First-principles data

VASP (PBEsol) run on GaSb containing 10^19.9 Zn atoms/cm³, grown at 500 °C and anion richness 0.55 (0 = anion-poor, 1 = anion-rich) finished: log₁₀(p/cm⁻³) = 19.90, decimal logarithm of the compensation charge density in cm⁻³ = 13.74, common logarithm of the solubility per cubic centimeter = 20.57, supersaturation Δμ = -0.391 eV
r2SCAN+rVV10 run on tetragonal hafnium niobium sulfide (HfNbS) [P4/nmm, #129], (001) surface plane finished: electron work function = 4.03 eV
r²SCAN run on behierite (tantalum borate), gap: HSE06, wavelength: 589, thickness: 500 finished: calculated Kane parameter Ep for the transition across the lowest direct bandgap = 0.09 eV
optB86b-vdW run on monoclinic Ca2(O2)Cl2 [C2/m, #12] finished: calculated density = 2.62 g/cm³, formation energy with respect to competing phases = 33 meV/atom